grain-boundary diffusion of Si along the (11-23)[1-100] symmetric tilt boundary of hcp Ru by r²SCAN (remark: this method missed its lab check) → Q ∥ [1-100] (incl. any defect formation) 1.64 eV, Q ∥ [11-2-2] (incl. any defect formation) 2.72 eV, minimum activation energy over directions, referenced to bulk diffusion -2.68 eV, Q_gb,min − Q_bulk + E_seg -3.70 eV
S diffusion in bulk Rh by GGA-PBEsol (remark: the same calculation in r2SCAN missed its lab check) → sum of migration energy and any defect formation energy 2.50 eV